Computed values

We ran r2SCAN+rVV10 on rhombohedral Sb2Se3 in R-3m and found that its energy separation ΔE to the next valence band is 1.58 eV.
When Sr3GeTe4 in Pmn2_1 is calculated with r2SCAN+rVV10, the energy separation ΔE to the next valence band is 0.00 eV.
When C16H14N4O2S in P-1 is calculated with r2SCAN+rVV10, the energy separation ΔE to the next valence band is 0.29 eV.
We ran r2SCAN+rVV10 on AgGaTeSe in I212121 and found that its energy separation ΔE to the next valence band is 0.01 eV.
When CsAgCl4 in C2/c is calculated with r2SCAN+rVV10, the energy separation ΔE to the next valence band is 0.00 eV.
We ran r2SCAN on Rb3Tl3GeO8 in R-3m and found that its energy separation ΔE to the next valence band is 0.02 eV.
We ran r2SCAN on NdCoH6 in R-3m and found that its energy separation ΔE to the next valence band is 0.07 eV.
We ran r2SCAN on BaU2O7 in I41/amd and found that its energy separation ΔE to the next valence band is 0.00 eV.